Compound, Space group, Functional, Result
Zr2BS, "R-3m, no. 166", r2SCAN meta-GGA, magnitude of the B quadrupole coupling constant 0.068 MHz; max. NQR freq. (B) 0.034 MHz; Vzz(S) 0.44 ×10²¹ V/m²; EFG asymmetry parameter η at the S site 0.00; magnitude of the S quadrupole coupling constant 0.741 MHz; max. NQR freq. (S) 0.371 MHz
C19H13NO, "P-1, no. 2", r2SCAN+rVV10, magnitude of the N quadrupole coupling constant 4.19 MHz; max. NQR freq. (N) 3.17 MHz
SrGeN, "P4/nmm, no. 129", r2SCAN meta-GGA, magnitude of the Ge quadrupole coupling constant 92.0 MHz; max. NQR freq. (Ge) 15.3 MHz; Vzz(N) 3.39 ×10²¹ V/m²; EFG asymmetry parameter η at the N site 0.00; magnitude of the N quadrupole coupling constant 1.68 MHz; max. NQR freq. (N) 1.26 MHz
LaAg3Al2, P6/mmm, r2SCAN meta-GGA, magnitude of the Al quadrupole coupling constant 6.53 MHz; max. NQR freq. (Al) 1.96 MHz
GaRu2CaP, "I4mm, no. 107", r2SCAN meta-GGA, magnitude of the Ru quadrupole coupling constant 98.8 MHz; max. NQR freq. (Ru) 29.4 MHz; Vzz(Ga) 5.63 ×10²¹ V/m²; EFG asymmetry parameter η at the Ga site 0.00; magnitude of the Ga quadrupole coupling constant 23.3 MHz; max. NQR freq. (Ga) 11.6 MHz
Sn2ZnSr, "P21/m, no. 11", r2SCAN meta-GGA, magnitude of the Zn quadrupole coupling constant 7.71 MHz; max. NQR freq. (Zn) 2.10 MHz
Nb3HfMg4N8, "R-3m, no. 166", r2SCAN meta-GGA, magnitude of the Nb quadrupole coupling constant 22.2 MHz; max. NQR freq. (Nb) 3.60 MHz
ReRb2Br2Cl4, "I4/mmm, no. 139", r2SCAN+rVV10, magnitude of the Re quadrupole coupling constant 343 MHz; max. NQR freq. (Re) 103 MHz; Vzz(Br) 31.3 ×10²¹ V/m²; EFG asymmetry parameter η at the Br site 0.00; magnitude of the Br quadrupole coupling constant 234 MHz; max. NQR freq. (Br) 117 MHz
ZnCu2CaBa2O6, "P4/mmm, no. 123", r2SCAN+U, magnitude of the Ca quadrupole coupling constant 1.11 MHz; max. NQR freq. (Ca) 0.238 MHz; Vzz(Cu) -3.86 ×10²¹ V/m²; EFG asymmetry parameter η at the Cu site 0.00; magnitude of the Cu quadrupole coupling constant 20.6 MHz; max. NQR freq. (Cu) 10.3 MHz
Co5MoMg2B2, "P4/mbm, no. 127", r2SCAN meta-GGA, magnitude of the Mo quadrupole coupling constant 3.20 MHz; max. NQR freq. (Mo) 0.961 MHz; Vzz(B) -0.29 ×10²¹ V/m²; EFG asymmetry parameter η at the B site 0.23; magnitude of the B quadrupole coupling constant 0.289 MHz; max. NQR freq. (B) 0.146 MHz
MgSbAsO6, "P-31c, no. 163", r2SCAN meta-GGA, magnitude of the Sb quadrupole coupling constant 89.3 MHz; max. NQR freq. (Sb) 26.8 MHz; Vzz(As) 1.79 ×10²¹ V/m²; EFG asymmetry parameter η at the As site 0.00; magnitude of the As quadrupole coupling constant 13.5 MHz; max. NQR freq. (As) 6.73 MHz
Ba2BiAs, Cmcm, r2SCAN+rVV10, magnitude of the Bi quadrupole coupling constant 1202 MHz; max. NQR freq. (Bi) 200 MHz; Vzz(As) 25.8 ×10²¹ V/m²; EFG asymmetry parameter η at the As site 0.06; magnitude of the As quadrupole coupling constant 194 MHz; max. NQR freq. (As) 97.0 MHz
CoK3O3, "P63/m, no. 176", r2SCAN+U, magnitude of the Co quadrupole coupling constant 113 MHz; max. NQR freq. (Co) 24.2 MHz; Vzz(O) -3.19 ×10²¹ V/m²; EFG asymmetry parameter η at the O site 0.43; magnitude of the O quadrupole coupling constant 1.98 MHz; max. NQR freq. (O) 0.573 MHz
CaBaGeO4, "P21/m, no. 11", r2SCAN meta-GGA, magnitude of the Ca quadrupole coupling constant 2.11 MHz; max. NQR freq. (Ca) 0.438 MHz; Vzz(Ge) 3.37 ×10²¹ V/m²; EFG asymmetry parameter η at the Ge site 0.90; magnitude of the Ge quadrupole coupling constant 16.0 MHz; max. NQR freq. (Ge) 2.48 MHz
SI2O6, "C2/c, no. 15", r2SCAN+rVV10, magnitude of the I quadrupole coupling constant 3153 MHz; max. NQR freq. (I) 941 MHz
C28H28Br2N4O10Zn, "P-1, no. 2", r2SCAN+rVV10, magnitude of the Br quadrupole coupling constant 551 MHz; max. NQR freq. (Br) 276 MHz